First-principles data

Ge–O bond cleavage in Ge(OH)2F-OSiH3 (a cluster model of SiGe oxide) by HF and H3O⁺ in aqueous solution (3 further explicit waters, etchant at 1 mol/L, its parts already together, associative path) was studied in PBE0-D3(BJ)/SMD//B3LYP-D4 (remark: this method missed its lab check), where its ΔG(separated reactants → adduct Int4) at 25 °C equals 22.4 kJ mol⁻¹, its G(fifth intermediate, adduct) − G(separated reactants) at 25 °C equals 28.7 kJ mol⁻¹, its free energy of the sixth transition state (Ge-O bond breaking) relative to the isolated reactants at 25 °C equals 45.0 kJ mol⁻¹ and its relative Gibbs energy of the post-reaction complex (25 °C, separated reactants as zero) equals 19.8 kJ mol⁻¹.
Within r2SCAN-D4/SMD//B3LYP-D4, aqueous Si-N scission with H3PO4 as the etching species (Si(NH2)3-NHSi(CH3)3 cluster for SiCN) (3 further explicit waters, etchant at 1 mol/L, associative path) (remark: this method missed its lab check) is found to have a ΔG(separated reactants → adduct Int4) at 25 °C of -71.7 kJ mol⁻¹, a Gibbs free energy of TS5 (H transfer) relative to the separated reactants at 25 °C of -71.4 kJ mol⁻¹, a G(fifth intermediate, adduct) − G(separated reactants) at 25 °C of -71.7 kJ mol⁻¹, a Gibbs energy of the sixth transition state relative to the separated reactants (Si-O forms, 25 °C) of -39.8 kJ/mol, a Gibbs free energy change ΔG from the free reactants to the 6th intermediate (adduct) at 25 °C of -95.7 kJ mol⁻¹ and a Gibbs energy of the seventh transition state relative to the separated reactants (H transfer, 25 °C) of -71.0 kJ/mol.
Within DLPNO-CCSD(T)/CBS//B3LYP-D4 plus ωB97M-V/SMD solvation, hydrolytic Si–O cleavage facilitated by aqueous F⁻ in a SiF3-OSiH3 cluster representing SiO2 (3 further explicit waters, etchant at 1 mol/L, associative path) (remark: this method missed its lab check) is found to have a ΔG(separated reactants → adduct Int4) at 25 °C of -7.1 kJ mol⁻¹, a G(fifth intermediate, adduct) − G(separated reactants) at 25 °C of 34.4 kJ mol⁻¹, a free energy of the sixth transition state (Si-O bond breaking) relative to the isolated reactants at 25 °C of 31.9 kJ mol⁻¹ and a relative Gibbs energy of the post-reaction complex (25 °C, separated reactants as zero) of 0.4 kJ mol⁻¹.
the aqueous cleavage of the Si-N bond of SiF3-NH2 (a cluster model of silicon nitride) by OH⁻ (3 further explicit waters, etchant at 1 mol/L, associative path) was studied in ωB97M-V/SMD//B3LYP-D4 (remark: this method missed its lab check), where its ΔG(separated reactants → adduct Int4) at 25 °C equals -66.4 kJ mol⁻¹, its Gibbs free energy of the fifth transition state (Si–N bond cleavage) relative to the separated reactants at 25 °C equals -53.1 kJ mol⁻¹ and its relative Gibbs energy of the post-reaction complex (25 °C, separated reactants as zero) equals -106.5 kJ mol⁻¹.
the water-induced splitting of the Si–N linkage of Si(NH2)2F-NHSiH3 (a molecular model of silicon nitride) in aqueous media (2 further explicit waters, in pure water, associative path) was studied in LC-ωPBE-D3(BJ)/SMD//B3LYP-D4 (remark: this method missed its lab check), where its ΔG(separated reactants → adduct Int4) at 25 °C equals 8.4 kJ mol⁻¹, its Gibbs free energy of the fifth transition state (Si–N bond cleavage) relative to the separated reactants at 25 °C equals 33.9 kJ mol⁻¹ and its relative Gibbs energy of the post-reaction complex (25 °C, separated reactants as zero) equals -63.4 kJ mol⁻¹.
Within DLPNO-CCSD(T)/CBS//B3LYP-D4 plus ωB97M-V/SMD solvation, OH⁻-induced splitting of SiF3-SnH3 (SiGeSn model cluster) at its Si–Sn bond under aqueous conditions (3 further explicit waters, etchant at 1 mol/L, associative path) (remark: this method missed its lab check) is found to have a Gibbs energy of the fourth intermediate relative to the separated reactants (with the bond broken and a new group on the center, 25 °C) of -60.1 kJ/mol, a Gibbs free energy of TS5 (H transfer) relative to the separated reactants at 25 °C of -55.1 kJ mol⁻¹ and a relative Gibbs energy of the post-reaction complex (25 °C, separated reactants as zero) of -161.5 kJ mol⁻¹.
Si–N bond cleavage by aqueous OH⁻ in the silicon nitride cluster model Si(NH2)3-NHSi(OH)3 (3 further explicit waters, etchant at 1 mol/L, associative path) was studied in LC-ωPBE-D3(BJ)/SMD//B3LYP-D4 (remark: this method missed its lab check), where its ΔG(separated reactants → adduct Int4) at 25 °C equals 4.7 kJ mol⁻¹, its Gibbs free energy of the fifth transition state (Si–N bond cleavage) relative to the separated reactants at 25 °C equals 11.5 kJ mol⁻¹ and its relative Gibbs energy of the post-reaction complex (25 °C, separated reactants as zero) equals -54.7 kJ mol⁻¹.
the Si–N bond-breaking reaction of Si(NH2)2(OH)-NHSiH3 (a cluster representing silicon nitride) with F⁻ and NH4⁺ in water (3 further explicit waters, etchant at 1 mol/L, its parts already together, associative path) was studied in r2SCAN-D4/SMD//B3LYP-D4 (remark: this method missed its lab check), where its ΔG(separated reactants → adduct Int4) at 25 °C equals 10.5 kJ mol⁻¹, its Gibbs free energy of the fifth transition state (Si–N bond cleavage) relative to the separated reactants at 25 °C equals 19.2 kJ mol⁻¹ and its relative Gibbs energy of the post-reaction complex (25 °C, separated reactants as zero) equals -38.9 kJ mol⁻¹.
the combined attack of HF(aq) and H3O⁺(aq) that cleaves the Si–N bond in silicon nitride modeled as the cluster Si(NH2)3-N(SiH3)2 (3 further explicit waters, etchant at 1 mol/L, its parts already together, associative path) was studied in DLPNO-CCSD(T)/CBS//B3LYP-D4 plus ωB97M-V/SMD solvation (remark: this method missed its lab check), where its ΔG(separated reactants → adduct Int4) at 25 °C equals -164.9 kJ mol⁻¹, its G(TS5) − G(separated reactants) at 25 °C for the step with 2 H transfers equals -75.5 kJ mol⁻¹, its G(fifth intermediate, adduct) − G(separated reactants) at 25 °C equals -98.0 kJ mol⁻¹, its free energy of the sixth transition state (Si-N bond breaking) relative to the isolated reactants at 25 °C equals -90.3 kJ mol⁻¹ and its relative Gibbs energy of the post-reaction complex (25 °C, separated reactants as zero) equals -195.5 kJ mol⁻¹.
Within ωB97M-V/SMD//B3LYP-D4, NH4⁺-assisted cleavage by F⁻ of the Si–O bond in a Si(OSiH3)F2-OSiH3 cluster representing SiO2 in water (3 further explicit waters, etchant at 1 mol/L, its parts already together, associative path) (remark: this method missed its lab check) is found to have a ΔG(separated reactants → adduct Int4) at 25 °C of 28.9 kJ mol⁻¹ and a relative Gibbs energy of the post-reaction complex (25 °C, separated reactants as zero) of -1.1 kJ mol⁻¹.
Within ωB97M-V/SMD//B3LYP-D4, H2PO4⁻-induced splitting of SiF3-OSi(OH)3 (SiO2 model cluster) at its Si–O bond under aqueous conditions (3 further explicit waters, etchant at 1 mol/L, associative path) (remark: this method missed its lab check) is found to have a ΔG(separated reactants → adduct Int4) at 25 °C of -7.9 kJ mol⁻¹, a Gibbs free energy of the fifth transition state (Si–O bond cleavage) relative to the separated reactants at 25 °C of 4.6 kJ mol⁻¹ and a relative Gibbs energy of the post-reaction complex (25 °C, separated reactants as zero) of -20.2 kJ mol⁻¹.
Within ωB97M-V/SMD//B3LYP-D4, Si-N hydrolysis in SiF3-NHSiH3 (SiN cluster model, aqueous, ethylenediamine-assisted) (3 further explicit waters, etchant at 1 mol/L, associative path) (remark: this method missed its lab check) is found to have a ΔG(separated reactants → adduct Int4) at 25 °C of -19.4 kJ mol⁻¹ and a relative Gibbs energy of the post-reaction complex (25 °C, separated reactants as zero) of -74.9 kJ mol⁻¹.